First-principles data

* WZnYNaO6 (P21, No. 4): r²SCAN D_calc 6.60 g/cm³, energy above the lowest-energy combination of other phases 24 meV atom⁻¹, atomisation energy per atom 5.78 eV per atom